{"compound": "Sb₂SeTe₂", "system": "two-dimensional crystal, two monolayers stacked with a 180° twist, selenium above tellurium", "method": "PBE+D3(BJ)", "interlayer binding energy of the bilayer [J/m2]": 0.235}
{"compound": "WSSe", "system": "two-dimensional crystal, bilayer, parallel stacking, S over W", "method": "MACE-MPA-0+D3(BJ) (machine-learned potential)", "interlayer binding energy of the bilayer [J/m2]": 0.536}